With DD-PBE0 on HSE06 geometries, we obtain for Mn on Ga's site next to Zn on Ga's site in wurtzite GaN (P63mc) (charge -1, spin 2, about Cs symmetry, nucleus: Ga with 4 N at 1.92 to 1.96 Å, 3.16 Å from the atom with the most spin, mean of 2 alike) an e²qQ/h for ⁶⁹Ga of -10.6 MHz and a spin density integrated over the atom's Voronoi cell of 0.008 electrons.

With r2SCAN+rVV10//rev-vdW-DF2, we obtain for the reaction Ru(CH2CHCH2)2(cod)* → Ru(CH2CHCH2)(CH2CCH2)(cod)* + H* on Ru(0001) precovered with 10.1 H per nm² (1.59 nm² cell, cod: 1,5-cyclooctadiene) (remark: the same calculation in rev-vdW-DF2 missed its lab check on clean surfaces' barriers; the search may have missed a lower arrangement of the layer; it binds differently on the clean surface) a ΔΔE_TS (covered − clean, each vs. gas phase) of 0.80 eV.

Calculations on an O atom (bonded to 2 In and 1 Ga; 3.60 Å from the defect) at an O vacancy holding one H (charge +1; as H on metal; the missing O was bonded to 1 In and 2 Ga; nearest metals Ga at 1.7 Å, Ga at 2.1 Å, In at 2.5 Å, Ga at 3.0 Å and Zn at 3.6 Å) in amorphous In-Ga-Zn-O (In:Ga:Zn = 3:2:1) with HSE06 on r2SCAN geometries (remark: such values missed their lab check; a learned potential made the glass) yield a ¹⁷O quadrupolar coupling constant C_Q of 4.71 MHz.

With RPBE//r2SCAN+rVV10, we obtain for the etch step (*Ge)SiH2F + HCl(g) → *GeH + SiH2ClF(g) (HCl breaking the last Si-Ge back bond) on Ge(111), with one H on each top Ge atom (1.25 nm² cell) (remark: not checked against measurements) an adsorption energy ΔE_ads of the unreacted species (more negative = more strongly bound) of 0.04 eV, a reaction energy from separated reactants to separated products of -0.78 eV, an energy of the adsorbed products relative to the separated reactants of -0.69 eV and an energy required to desorb the volatile reaction product of -0.09 eV.

Calculations on an As-site vacancy paired with substitutional C on the As site in zinc-blende aluminum arsenide (F-43m, #216) (charge +2, Cs symmetry, local vibrational mode: the 6th highest of 8, in a phonon gap) with r2SCAN (remark: the structure may be metastable in r2SCAN) yield a squared amplitude of the normalised mass-weighted eigenvector on one Al atom at a distance of 2.04 Å from the defect C of 0.03.

Calculations on the reaction Si2Cl6* → 2 SiCl3* on Ni-terminated δ-Ni2Si(100) (axes b < a < c) precovered with 3.8 Cl per nm² (1.05 nm² cell) with r2SCAN+rVV10//rev-vdW-DF2 (remark: the same calculation in rev-vdW-DF2 missed its lab check on clean surfaces' barriers; the barrier may be too high, as the path starts above the reactants' lowest state; the surface itself rearranges; the layer rearranges into a higher form than its reference, and a lower one may exist; any barrier to entering the layer is left out; only an estimate, as no saddle converged) yield an E_TS relative to the gas-phase reactant of -1.03 eV.

Calculations on the band of the twist of SiH2 bonded to N and O (mixed with the C-C stretch of CH3 bonded to C; one mode per cell) at the reacting site before the step O-H* + O-SiH2(NHtBu)* → (O)2SiH2* + tBuNH2 (earlier: SiH2(NHtBu)2 binds at O-H and loses NHtBu as tBuNH2) on amorphous InGaZnO4 surface with 6.9 OH groups per nm² (in-plane cell area of 1.2 nm²) with PBEsol (remark: not checked against measurements; one small patch, and a learned potential made the glass; rough, from few k-points) yield an IR band intensity per simulation cell (sum over both field directions parallel to the surface) of 5.2 km/mol.

With binary-encounter-Bethe (BEB) theory on G0W0 levels//ωB97X-D3(BJ), we obtain for gaseous MnCp2 (name: bis(cyclopentadienyl)manganese) (remark: not checked against measurements; a ground state's spin is unsure) a maximum total electron-impact ionization cross section of 29.3 Å² and an incident electron energy at maximum ionization cross section of 74 eV.

Calculations on P trapped at a vacancy of Ti in TiSi2 (Cmcm) (P next to 8 Si, including the vacancy's formation, P taken from PH3 with release of H2, removed Ti referred to the pure element) with PBEsol on rescaled r2SCAN geometries (remark: not checked against measurements) yield a solution energy without ZPE correction of 4.17 eV and an E_sol incl. r2SCAN ZPE of 3.99 eV.

Calculations on N segregated at the Σ9 (114)[1-10] symmetric tilt grain boundary in bcc W (solute coverage of one atom per 0.85 nm²) with RPBE (remark: only its sign in r2SCAN was checked against measurements) yield a change in ideal work of separation per segregant atom, Rice-Wang thermodynamic model, segregant at its most favourable site on either fracture surface (negative if embrittling) of -1.37 eV.

With PBEsol on HSE06 geometries, we obtain for Mg on In's site next to Mo on In's site in bixbyite In2O3 (Ia-3) (charge +1, spin 1/2, on the In site with 6 O at a mean 2.18 Å and the In site with 6 O at a mean 2.19 Å, about C1 symmetry, nucleus: In with 6 O at 2.11 to 2.43 Å, 3.41 Å from the atom with the most spin) (remark: the isotropic part lacks core polarization) a ¹¹⁵In isotropic hyperfine constant of 63.9 MHz and a ¹¹⁵In dipolar hyperfine coupling T (A∥ = A_iso + 2T) of 0.38 MHz.

With r2SCAN+rVV10, we obtain for free-standing defect-free H-phase WSe2 monolayer with one Ti adatom, at 4% biaxial tensile strain (adatom at its binding site) a q_Bader(Ti) of 1.12 e, a shortest Ti-Se distance of 2.55 Å and a shortest Ti-W distance of 3.01 Å.

Calculations on an O atom (neighbours In at 1.97 Å (which has 5 O), In at 2.10 Å (6 O), In at 2.20 Å (5 O)) in amorphous In-Ga-Zn-O (In:Ga:Zn = 10:1:1) (no defects, quench #5, broadening = 1 eV, energy calibrated to expt. ZnO peak) with LAK with a full core hole on r2SCAN geometries (remark: such values missed their lab check; a learned potential made the glass) yield an onset energy of the oxygen K-edge NEXAFS spectrum at the 0.25 Mb level of 530.68 eV, a centre of gravity of the oxygen K-edge X-ray absorption spectrum over 528–548 eV of 538.70 eV, an energy of the 1st of 4 peaks in the oxygen K-edge X-ray absorption spectrum of 532.2 eV, an energy of the 2nd of 4 peaks in the O K-edge XANES of 534.3 eV, an O K-edge XAS peak energy E_peak (3rd of 4) of 538.8 eV and an energy of the 4th of 4 peaks in the oxygen K-edge X-ray absorption spectrum of 544.9 eV.

Calculations on an O atom (bonded to 2 Ga and 1 Zn; 3.01 Å from the defect) at an O vacancy holding two H (charge +2; as one H on metal and a hydroxyl; the missing O was bonded to 1 In, 1 Ga and 1 Zn; nearest metals Zn at 1.9 Å, Ga at 2.1 Å, In at 2.9 Å, Ga at 3.3 Å and Ga at 3.3 Å) in amorphous In-Ga-Zn oxide (In:Ga:Zn = 1:2:1) with r2SCAN (remark: not checked against measurements; a learned potential made the glass; without the cell's charged background, about 0.2 eV higher per unit of positive charge; with the core hole its sign may differ) yield an initial-state oxygen 1s core-electron binding energy minus its mean value in the film without defects of 0.26 eV and a change in the atom's initial-state O 1s binding energy on introducing the defect of 0.10 eV.

With r2SCAN with a full core hole, we obtain for an O atom (neighbours Zn at 1.95 Å (which has 4 O), Zn at 1.98 Å (3 O), Ga at 2.00 Å (4 O), Zn at 2.10 Å (4 O); 2.28 Å from the defect) at an O vacancy (charge 0; the missing O was bonded to 2 Ga and 2 Zn; nearest metals Ga at 1.5 Å, Zn at 1.5 Å, Ga at 1.9 Å, Zn at 2.9 Å and Ga at 3.5 Å) in a-GaZnO (Ga:Zn = 1:2) (broadening of 1 eV, energy axis shifted so the ZnO peak matches experiment) (remark: such values missed their lab check; a learned potential made the glass) an onset energy of the oxygen K-edge NEXAFS spectrum at the 0.25 Mb level of 531.26 eV, a centre of gravity of the oxygen K-edge X-ray absorption spectrum over 528–548 eV of 538.60 eV, an energy of the 1st of 4 peaks in the oxygen K-edge X-ray absorption spectrum of 533.5 eV, an energy of the 2nd of 4 peaks in the O K-edge XANES of 536.7 eV, an O K-edge XAS peak energy E_peak (3rd of 4) of 539.5 eV and an energy of the 4th of 4 peaks in the oxygen K-edge X-ray absorption spectrum of 542.9 eV.

Calculations on sodium chloride (Fm-3m, #225) (under (001)[110] shear, all other stress components relaxed) with r2SCAN yield a stored elastic energy under 21% shear deformation of 39.6 meV per atom, a stored elastic energy under 24.5% shear deformation of 52.4 meV per atom, a stored elastic energy under 28% shear deformation of 66.1 meV per atom, a stored elastic energy under 31.5% shear deformation of 80.1 meV per atom and a stored elastic energy under 35% shear deformation of 94.0 meV per atom.